Calculated properties

With GGA-PBEsol, we obtain for TiAuAg (I4mm) a V/N of 16 Å3/atom.